{"formula": "nickel (111) surface, bare before adsorption, with 28.9 × 10¹⁴ H atoms/cm² adsorbed", "case": "reaction H(g) → H(surface), 0.62 nm^2 surface supercell", "xc": "rev-vdW-DF2//r2SCAN+rVV10", "remark": "r2SCAN+rVV10 missed its lab check; its electronic state is in doubt", "mean energy change of the reaction on going from zero to this coverage [eV]": -2.74}
{"formula": "initially bare Pt(111), after adsorbing 5.0 O per nm²", "case": "reaction 1/2 O2(g) → O(surface), 0.80 nm² cell", "xc": "r2SCAN+rVV10", "remark": "this method missed its lab check; r2SCAN+rVV10's magnetism here may be an artefact", "mean energy change of the reaction on going from zero to this coverage [eV]": -1.22, "coverage-averaged reaction energy, 3.7 nm⁻² → this coverage [eV]": -0.83}
{"formula": "4H-SiC(0001), with one H on each top Si atom, after replacing 9.2 H per nm² by F", "case": "reaction H(surface) + 1/2 F2(g) → F(surface) + 1/2 H2(g), 0.98 nm^2 surface supercell", "xc": "r2SCAN+rVV10", "remark": "this method missed its lab check on metals; a rebuilt layer, which a real surface needn't reach; on the hexagonally stacked one of this polytype's two terraces", "mean energy change of the reaction on going from zero to this coverage [eV]": -4.20}
{"formula": "initially bare Mo(110), after adsorbing 4.8 N per nm²", "case": "reaction NH3(g) → N(surface) + 3/2 H2(g), 0.84 nm² cell", "xc": "rev-vdW-DF2//r2SCAN+rVV10", "remark": "r2SCAN+rVV10 missed its lab check", "mean energy change of the reaction on going from zero to this coverage [eV]": -1.03}
{"formula": "initially unpassivated GaN(10-10) with fluorine adsorbed to an areal density of 12.2 atoms/nm²", "case": "reaction 1/2 F2(g) → F(surface), 0.99 nm^2 surface supercell", "xc": "HSE06//r2SCAN+rVV10", "remark": "not checked against measurements; a rebuilt layer, which a real surface needn't reach", "mean energy change of the reaction on going from zero to this coverage [eV]": -3.15, "coverage-averaged reaction energy, 6.1 nm⁻² → this coverage [eV]": -3.13}
{"formula": "Si(100)-p(2×2) + 6.8 HF/nm², adsorbed on the bare buckled-dimer surface", "case": "reaction HF(g) → HF(surface, split or whole), 1.18 nm^2 surface supercell", "xc": "RPBE//r2SCAN+rVV10", "remark": "r2SCAN+rVV10 missed its lab check on metals; a rebuilt layer, which a real surface needn't reach", "mean energy change of the reaction on going from zero to this coverage [eV]": -1.90, "coverage-averaged reaction energy, 5.1 nm⁻² → this coverage [eV]": -1.38}
{"formula": "initially clean m-ZrO2(-111) with substitutional S_O at an areal density of 10.5 nm⁻²", "case": "reaction O(surface) + 1/2 S2(g) → S(surface) + 1/2 O2(g), 1.33 nm^2 surface supercell", "xc": "r2SCAN+rVV10", "remark": "not checked against measurements; a rebuilt layer, which a real surface needn't reach", "mean energy change of the reaction on going from zero to this coverage [eV]": 2.14}
{"formula": "hydroxylated monoclinic HfO2(-111), with 2.3 terminal OH and 2.3 bridging OH per nm², after adsorbing 1.5 HCl per nm²", "case": "reaction HCl(g) → HCl(surface, split or whole), 1.31 nm² cell", "xc": "RPBE//r2SCAN+rVV10", "remark": "not checked against measurements", "mean energy change of the reaction on going from zero to this coverage [eV]": -1.20, "coverage-averaged reaction energy, 0.8 nm⁻² → this coverage [eV]": -1.13}
{"formula": "O-covered diamond(100) at 1.0 O atoms/nm², starting from the clean (2×1) symmetric-dimer surface", "case": "reaction 1/2 O2(g) → O(surface), 1.01 nm^2 surface supercell", "xc": "HSE06//r2SCAN+rVV10", "remark": "r2SCAN+rVV10 missed its lab check on metals; r2SCAN+rVV10's magnetism here may be an artefact", "mean energy change of the reaction on going from zero to this coverage [eV]": -2.29}
{"formula": "initially bare rutile TiO2(110) surface at HCl coverage of 5.2 nm⁻²", "case": "reaction HCl(g) → HCl(surface, split or whole), 1.15 nm^2 surface supercell", "xc": "HSE06//r2SCAN+rVV10", "remark": "not checked against measurements; a rebuilt layer, which a real surface needn't reach; sensitive to the slab's thickness", "mean energy change of the reaction on going from zero to this coverage [eV]": -0.84, "coverage-averaged reaction energy, 3.5 nm⁻² → this coverage [eV]": -0.52}
{"formula": "tungsten (110) surface, bare before adsorption, with 3.5 × 10¹⁴ Cl atoms/cm² adsorbed", "case": "reaction HCl(g) → Cl(surface) + 1/2 H2(g), 0.85 nm^2 surface supercell", "xc": "RPBE//r2SCAN+rVV10", "remark": "r2SCAN+rVV10 missed its lab check", "mean energy change of the reaction on going from zero to this coverage [eV]": -1.44}
{"formula": "initially clean, siloxane-terminated α-quartz SiO2(0001) with 0.7 O/nm² replaced by Cl (2 Cl per O)", "case": "reaction O(surface) + 2 HCl(g) → 2 Cl(surface) + H2O(g), 1.44 nm^2 surface supercell", "xc": "rev-vdW-DF2//r2SCAN+rVV10", "remark": "not checked against measurements", "mean energy change of the reaction on going from zero to this coverage [eV]": 0.26}
{"formula": "single-layer MoS2 with 8.6 adsorbed Cl atoms per nm²", "case": "reaction HCl(g) → Cl(surface) + 1/2 H2(g), 1.40 nm^2 surface supercell", "xc": "r2SCAN+rVV10", "remark": "not checked against measurements; a rebuilt layer, which a real surface needn't reach", "mean energy change of the reaction on going from zero to this coverage [eV]": 0.98}
{"formula": "iridium (111) surface, bare before adsorption, with 11.8 × 10¹⁴ S atoms/cm² adsorbed", "case": "reaction S(g) → S(surface), 0.76 nm^2 surface supercell", "xc": "rev-vdW-DF2//r2SCAN+rVV10", "remark": "r2SCAN+rVV10 missed its lab check; a rebuilt layer, which a real surface needn't reach", "mean energy change of the reaction on going from zero to this coverage [eV]": -4.24}
{"formula": "initially bare Al(111), after adsorbing 21.8 F per nm²", "case": "reaction HF(g) → F(surface) + 1/2 H2(g), 0.83 nm² cell", "xc": "r2SCAN+rVV10", "remark": "this method missed its lab check; a rebuilt layer, which a real surface needn't reach", "mean energy change of the reaction on going from zero to this coverage [eV]": -2.01}
{"formula": "hydroxylated bixbyite In2O3(111) with a bridging OH coverage of 3.4 per nm², in which 2.3 OH per nm² have been replaced by Cl", "case": "reaction OH(surface) + 1/2 Cl2(g) → Cl(surface) + 1/2 O2(g) + 1/2 H2(g), 1.78 nm^2 surface supercell", "xc": "HSE06//r2SCAN+rVV10", "remark": "not checked against measurements", "mean energy change of the reaction on going from zero to this coverage [eV]": 0.74}